Calculated properties

Within r2SCAN+rVV10, La3IrS2 in I4/mmm is found to have an electric field gradient (EFG) V_zz at iridium nuclei of 39.6 ×10²¹ V/m², an EFG asymmetry parameter η at the Ir site of 0.00, an unsigned quadrupole coupling constant (QCC) of Ir of 782 MHz and an Ir NQR frequency ν_NQR (highest line) of 391 MHz.
Sc5Ir2 in C2/c was studied in DFT (r2SCAN), where its electric field gradient (EFG) V_zz at iridium nuclei equals 21.4 ×10²¹ V/m², its EFG asymmetry parameter η at the Ir site equals 0.66, its unsigned quadrupole coupling constant (QCC) of Ir equals 422 MHz and its Ir NQR frequency ν_NQR (highest line) equals 226 MHz.
Fe3Pd12Pt in P4/mmm was studied in DFT (r2SCAN), where its electric field gradient (EFG) V_zz at platinum nuclei equals -4.08 ×10²¹ V/m² and its EFG asymmetry parameter η at the Pt site equals 0.00.
CeCuAsH in P-3m1 was studied in DFT (r2SCAN), where its electric field gradient (EFG) V_zz at copper nuclei equals -1.60 ×10²¹ V/m², its EFG asymmetry parameter η at the Cu site equals 0.00, its unsigned quadrupole coupling constant (QCC) of Cu equals 8.52 MHz, its Cu NQR frequency ν_NQR (highest line) equals 4.26 MHz, its electric field gradient (EFG) V_zz at arsenic nuclei equals -2.57 ×10²¹ V/m² and its EFG asymmetry parameter η at the As site equals 0.00.
Y6ScMg5 in Immm was studied in DFT (r2SCAN), where its electric field gradient (EFG) V_zz at scandium nuclei equals -0.84 ×10²¹ V/m², its EFG asymmetry parameter η at the Sc site equals 0.03, its unsigned quadrupole coupling constant (QCC) of Sc equals 4.46 MHz and its Sc NQR frequency ν_NQR (highest line) equals 0.956 MHz.
Within r2SCAN+rVV10, Ag2HgGeTeSe3 in Cm is found to have an electric field gradient (EFG) V_zz at mercury nuclei of 19.9 ×10²¹ V/m², an EFG asymmetry parameter η at the Hg site of 0.43, an unsigned quadrupole coupling constant (QCC) of Hg of 187 MHz and a Hg NQR frequency ν_NQR (highest line) of 96.1 MHz.
Within DFT (r2SCAN), ScTiAu4Al2 in P4/mmm is found to have an electric field gradient (EFG) V_zz at gold nuclei of 1.96 ×10²¹ V/m², an EFG asymmetry parameter η at the Au site of 0.88, an unsigned quadrupole coupling constant (QCC) of Au of 25.9 MHz and an Au NQR frequency ν_NQR (highest line) of 14.5 MHz.
ScZrPt2Zn2 in P-3m1 was studied in DFT (r2SCAN), where its electric field gradient (EFG) V_zz at platinum nuclei equals 40.6 ×10²¹ V/m² and its EFG asymmetry parameter η at the Pt site equals 0.00.